MgPt6Al (P4/mmm) by DFT (LDA) → V/N 14.5 Å³ per atom
Zr2GeSiO8 (No. 12) by DFT-r2SCAN → calculated direct band gap 1.903 eV